{"formula": "TiAuAl", "sg": "P-6m2", "case": "(11-20) facet, 6.5 Å thick layer", "xc": "DFT-r2SCAN", "DOS near E_F (about ±0.2 eV) [states/eV per atom]": 1.039}
{"formula": "LiBa3Ru2O9", "sg": "P-3m1", "case": "neutral O vacancy defect (VO) (next to 2 Ru), 30-atom host supercell, chemical potentials taken from the elemental phases", "xc": "SevenNet-0 (machine-learned potential)", "formation enthalpy [eV]": 1.89}